| crystal | symmetry | case | method | remark | result |
|---|---|---|---|---|---|
| amorphous InGaO_x (In/Ga = 1/2) | - | Ga atom (neighbours O at 1.81, 1.86 and 1.89 Å; nearest metal Ga at 3.00 Å; 1.82 Å from the defect) with the most spin in its sphere at an O vacancy with one H 2.5 Å away (charge 0; as H on metal; the missing O was bonded to 1 In and 3 Ga; the metals nearest to the vacant site are Ga at 1.8 Å, Ga at 2.0 Å, Ga at 2.3 Å, In at 2.6 Å and Ga at 3.2 Å) | HSE06 on r²SCAN geometries | a learned potential made the glass; this form is never the stable one in HSE06 | site-projected s spin magnetisation (PAW sphere) 0.109 electrons; spin-up minus spin-down p occupancy of the atom's PAW sphere 0.115 electrons; d-orbital spin population in the atom's PAW sphere 0.008 electrons |
| monoclinic Ga2O3 | - | Mg at the Ga position paired with Hf at the Ga position, charge +1, spin 1/2, on the Ga site with 6 O at a mean 2.00 Å and the Ga site with 6 O at a mean 2.00 Å, about C1 symmetry, nucleus: O with 3 Ga at 1.84 to 1.96 Å, 3.03 Å from the atom with the most spin | HSE06 | - | site-projected net spin of p character (PAW sphere) 0.020 electrons |
| otherwise clean Si0.5Ge0.5(001)-2×1, strained to the lattice of Si (−2.0%) | - | reaction OH* → O* + H* (decomposition of an adsorbed fragment; the group's H moves to a surface Si atom that is two bonds from its site, and its O atom bonds to a surface Ge atom that is bonded to its site) at the two atoms of one dimer (Si-OH and Si-H), 2.36 nm² cell | HSE06-D3(BJ)//r²SCAN+rVV10 | r2SCAN+rVV10 missed its lab check on barriers; its electronic state is in doubt; one random arrangement of the alloy | E_act 1.79 eV; reverse activation energy 1.25 eV |
| Si-I | - | Cl interstitial defect paired with a C substitutional, net spin 1 μB at charge 0 and 0 μB at charge -1, in a metastable form at charge -1 | HSE06 | one charge would lose its carrier to a band | total mass-weighted distortion ΔQ (0/-1) 1.20 amu^½ Å; largest single-atom relaxation between charge states 0 and -1 0.18 Å |
| hexagonal La2O3 | P-3m1 | Co on La's site, charge +3, spin 5/2, about Cs symmetry, nucleus: La with 7 O at 2.34 to 2.72 Å, 3.99 Å from the atom with the most spin, mean of 2 alike | r²SCAN on HSE06 geometries | hardly checked against measurements for such a metal; a lower, rearranged state exists; the isotropic part lacks core polarization | isotropic hyperfine constant a_iso of ¹³⁹La 4.37 MHz; lanthanum-139 axial hyperfine parameter b (with A∥ = a + 2b) 1.19 MHz |
| gaseous AlHCl2 | - | name: dichlorohydridoaluminium | G0W0@ωB97X-D3(BJ)//ωB97X-D3(BJ) | - | electron binding energy of occupied level 1, numbered downward from the highest with degenerate levels taken together 12.2 eV |
| amorphous InZnO_x (In/Zn = 5/1) | - | O atom (bonded to 3 In and 1 Zn; 2.79 Å from the defect) at interstitial H (charge -1; as H on metal; nearest metals In at 1.8 Å, Zn at 1.9 Å, In at 2.8 Å, Zn at 2.9 Å and In at 2.9 Å) | LAK on r²SCAN geometries | such values missed their lab check; a learned potential made the glass; usually not the lowest form at this charge; the sign means little, as η is near 1 | oxygen-17 quadrupolar coupling C_Q 1.99 MHz |
| amorphous La2Si2O7 | - | reaction La-O + NH3 → La-NH2 + H-O of one molecule with one La-O bond, at one 2.16 Å bond picked for a low transition state and for a low product, with the attacked La bonded to 6 O, and the leaving O to 3 La at angles of 127° and 138° to the bond | r²SCAN+rVV10 | a learned potential made the glass; the attacked bond doesn't fully break | computed zone-centre energy gap of the cell at the reaction's saddle point 3.86 eV; computed HOMO–LUMO gap of the product cell at Γ 3.91 eV |
| reactant complex of the gas-phase abstraction Ti(CH3)2Cp2 + NH2 → Ti(CH2)(CH3)Cp2 + NH3 | - | doublet | PBE0-D3(BJ)//ωB97X-D3(BJ) | not checked against measurements | enthalpy change from the free reactants at 298 K -7.8 kJ mol⁻¹ |
| cubic ZnTe | - | Ni at the Zn position, net spin 2 μB at charge 0 and 1 μB at charge -1 | DD-r²SCAN | from an extrapolated curve; such barriers missed their lab check, and real ones can be far lower | classical barrier to hole trapping by the defect in charge state -1, from configuration-coordinate curves 1.82 eV |
| the reaction NH3* + I* → NH2* + HI* on Ni/Si-terminated NiSi(010) (axes b < a < c) | - | - | RPBE//rev-vdW-DF2 | not checked against measurements | reaction energy with each species adsorbed separately 1.27 eV |
| monoclinic HfO2(001) after amination, bearing bridging NH2 at 3.8 nm⁻² and bridging OH at 3.8 nm⁻² | - | band of the twist of NH2 bonded to two Hf (mixed with the wag of NH2 bonded to two Hf; 3 modes per cell) at the reacting site before the step N-H* + HfCl4 → N-HfCl3* + HCl, 1.1 nm² cell | rev-vdW-DF2 | not checked against measurements | IR intensity per cell with the field normal to the surface 4.2 km/mol |
| amorphous GaZnO_x (Ga/Zn = 5/1) | - | Zn atom (neighbours O at 1.93, 1.93, 2.06 and 2.15 Å; nearest metal Ga at 3.09 Å; 2.27 Å from the defect) at an O vacancy (charge +2; the missing O was bonded to 3 Ga and 1 Zn; nearest metals Zn at 2.3 Å, Ga at 2.4 Å, Ga at 2.5 Å, Ga at 2.6 Å and Ga at 3.2 Å) | r2SCAN | not checked against measurements; a learned potential made the glass; includes a lasting rearrangement of the glass; without the cell's charged background, about 0.2 eV higher per unit of positive charge; with the core hole its sign may differ | Zn 1s BE shift (initial state only) vs. mean Zn BE of the defect-free film 0.58 eV; Zn 1s BE shift (initial state only, same atom, defective minus pristine) 0.65 eV |
| amorphous InGaZnO4 (cooled at 3 K/ps) | - | O atom (bonded to 1 In, 1 Ga and 1 Zn; 3.52 Å from the defect) at interstitial H (charge +1; as a hydroxyl; nearest metals Ga at 2.4 Å, Zn at 2.5 Å, In at 2.9 Å, Zn at 3.0 Å and Ga at 3.3 Å) | r2SCAN | not checked against measurements; a learned potential made the glass; without the cell's charged background, about 0.2 eV higher per unit of positive charge; with the core hole its sign may differ | O 1s BE shift (initial state only) vs. mean O BE of the defect-free film -0.05 eV; O 1s BE shift (initial state only, same atom, defective minus pristine) 0.04 eV |
| second transition state in the aqueous cleavage of the Si-O bond of Si(OH)3-OH by F⁻ | - | 1 further explicit water, etchant at 1 mol/L, associative path; at this point: Si-O breaks and H transfer | B3LYP-D4/C-PCM | - | Si(central)–O(leaving) bond length 2.508 Å; absolute value of the imaginary frequency 161 cm^-1 |
| LaF3(0001) surface | - | ligand transfer F* + TiCl4 → Cl* + TiFCl3, which hands Cl to a top La atom (originally bonded to 9 F; already with 2 Cl in place of as many F), 1.33 nm² cell | rev-vdW-DF2//r²SCAN+rVV10 | r2SCAN+rVV10 missed its lab check on barriers; a higher saddle may lie on the way; other bonds change too | activation barrier relative to the adsorbed state 0.23 eV; saddle-point energy relative to the separated reactants -0.72 eV; reverse barrier from the adsorbed products 0.55 eV; highest overall barrier between any state and a later state, with the desorption step counted 1.06 eV |
| (101) surface of α-cristobalite SiO2 with 4.9 Q³ silanols per nm² | - | reaction O-AlMe2* + H2 → O-AlHMe* + CH4 (co-reactant's ligand exchange; following O-H* + AlMe3 → O-AlMe2* + CH4; the grafted Al is bonded to one O and one OH of the surface), 1.63 nm² cell | transition-state theory on HSE06-D3(BJ)//r²SCAN+rVV10 with a ωB97M-V cluster correction | r2SCAN+rVV10 missed its lab check on barriers | log10 of the reaction rate per free site (s⁻¹) from the gas phase at 1 Torr and 100 °C -20.5; log10 of the reaction rate per free site (s⁻¹) from the gas phase at 1 Torr and 200 °C -15.1; log10 of the reaction rate per free site (s⁻¹) from the gas phase at 1 Torr and 300 °C -11.6; log10 of the reaction rate per free site (s⁻¹) from the gas phase at 1 Torr and 400 °C -9.2 |
| amorphous In-Zn oxide (In:Zn = 1:1) | - | O atom (bonded to 1 In and 3 Zn; 3.91 Å from the defect) at an O vacancy holding two H (charge +2; as one H on metal and a hydroxyl; the missing O was bonded to 3 In and 1 Zn; nearest metals Zn at 1.8 Å, In at 2.2 Å, In at 2.3 Å, In at 2.8 Å and In at 3.0 Å) | r2SCAN | not checked against measurements; a learned potential made the glass; without the cell's charged background, about 0.2 eV higher per unit of positive charge; with the core hole its sign may differ | O 1s BE shift (initial state only) vs. mean O BE of the defect-free film 0.15 eV; O 1s BE shift (initial state only, same atom, defective minus pristine) 0.05 eV |
| reaction Ru(acac)3* → Ru(CH3C(O)CC(CH3)O)(acac)2* + H* on Al-terminated RuAl(100) precovered with 1.9 CH3CH(CH2)CH3 per nm² | - | 1.61 nm² cell, acac: acetylacetonate | harmonic transition-state theory on RPBE//rev-vdW-DF2 | may be too fast, as any rise to the separated fragments isn't counted | log10 of the forward rate coefficient in s⁻¹ at 200 °C -10.8; log10 of the forward rate coefficient in s⁻¹ at 300 °C -6.6; log10 of the forward rate coefficient in s⁻¹ at 400 °C -3.6 |
| reaction HfCpN* → Hf(Cp)* + N* on Hf/N-terminated HfN(100) | - | - | harmonic transition-state theory on rev-vdW-DF2 | this method missed its lab check on barriers | log10 of the forward rate coefficient in s⁻¹ at 200 °C -16.5; log10 of the forward rate coefficient in s⁻¹ at 300 °C -11.4; log10 of the forward rate coefficient in s⁻¹ at 400 °C -7.8; log10 of the site-normalized backward rate constant in s⁻¹ at unit coverages, 300 °C 10.7 |
| Pt diffusion along the Σ5(210)[001] STGB in fcc Rh | - | - | r2SCAN | this method missed its lab check | activation energy for migration of the Pt–vacancy pair on Rh sites along [001] 1.24 eV; activation energy for migration of the Pt–vacancy pair on Rh sites along [1-20] 1.44 eV; E_m^[001] (Pt interstitial/interstitialcy) 1.21 eV; E_m^[1-20] (Pt interstitial/interstitialcy) 1.55 eV |
| O(2×1)/W(110) (θ = 0.50 ML, threefold hollow) | - | reaction N2H4 → NHNH2* + H* (dissociative adsorption), 1.13 nm² cell | RPBE//r²SCAN+rVV10 | r2SCAN+rVV10 missed its lab check on barriers | activation barrier relative to the adsorbed state 0.53 eV; ΔE_TS with reactants at infinite separation as reference 0.00 eV; reverse activation energy 0.34 eV |
| amorphous 1:1:2 indium-gallium-zinc oxide | - | O atom (of those within 4 Å) whose 1s level changes most at an O vacancy (charge 0) | r²SCAN with half a core hole | such values missed their lab check; a learned potential made the glass; some sites may ionize in a larger cell; some sites aren't minima in HSE06; some sites include a lasting rearrangement of the glass | mean O K-edge NEXAFS onset of the 3 sites having 1 In, 1 Ga and 1 Zn as bonded neighbours (threshold of 0.25 Mb, spectra broadened by 1 eV and calibrated to the experimental peak of ZnO) 531.59 eV; mean O K-edge NEXAFS onset of the 7 sites having 1 In, 1 Ga and 2 Zn as bonded neighbours (threshold of 0.25 Mb, spectra broadened by 1 eV and calibrated to the experimental peak of ZnO) 531.83 eV; photon energy at which the O K-edge cross-section first reaches 0.25 Mb, averaged over the 3 sites bonded to 1 In and 3 Zn (1 eV broadening, calibrated to the measured ZnO peak) 531.68 eV; O K-edge XAS centroid (528–548 eV, 1 eV broadening, calibrated to the measured ZnO peak, averaged over 32 sites) 538.72 eV; normalized first moment of the O K-edge XAS over 528–548 eV (1 eV broadening, energy axis aligned to the experimental ZnO peak, lowest of 32 sites) 538.15 eV; highest O K-edge XAS centroid among 32 sites (528–548 eV window, 1 eV broadening, aligned to the experimental peak of ZnO) 539.39 eV |
| an intermediate of the gas-phase ligand exchange CuCl + Ga(CH3)3 → Cu(CH3) + Ga(CH3)2Cl | - | singlet, with both the old and the new bonds | PW6B95-D3(BJ)//ωB97X-D3(BJ) | not checked against measurements | enthalpy change from the free reactants at 298 K -129.5 kJ mol⁻¹ |